At the DFT (r2SCAN) level, the Al_Ge-F_i associate in diamond-cubic Ge (at the experimental lattice parameters, q = 0, point group C1, nearly Cs) (remark: the cell may be too small) shows a bond length Al-F (at the defect, 64-site cell, one k-point) of 1.749 Å and a net spin moment of 0 μB.